Calculated properties

When a single Rh adatom at an A-type step on Rh(111) with 50% Sb in the edge row, at every other site is calculated with transition-state theory on RPBE with PBEsol's prefactor (remark: the same calculation in r2SCAN+rVV10 missed its lab check on barriers; the adatom is metastable, as it's lower once it enters or rearranges the surface; the added element's arrangement is assumed; only a scale, as the barrier is under 3 kT), the rate per path of hopping on the terrace (400 °C) is 1.7e+11 s⁻¹.
When a single Mn atom adsorbed at the B step edge (triangular microfacet) of Cu(111) is calculated with transition-state theory on r2SCAN+rVV10 (remark: this method missed its lab check on barriers; only a scale, as the barrier is under 3 kT), the rate per path of hopping on the terrace (25 °C) is 5.3e+11 s⁻¹, the rate per path of hopping on the terrace (100 °C) is 6.6e+11 s⁻¹, the rate per path of hopping on the terrace (250 °C) is 8.5e+11 s⁻¹ and the rate per path of hopping on the terrace (400 °C) is 9.8e+11 s⁻¹.